Computed values

Crystal & Functional & Remark & 0 K thermochemical threshold energy [eV] \\
\hline
electron-induced heterolytic cleavage MoH$_{2}$F → MoHF⁺ + H⁻ in the gas phase & ωB97M-V//ωB97X-D3(BJ) & not checked against measurements & 10.27 \\